- monoclinic TiGeSi in C2/c, +1% uniaxial strain along [100]: PET-OMAD-S (machine-learned potential) energy relative to the unstrained cell 1.104 meV/atom, uniaxial stress, positive in tension 2.390 GPa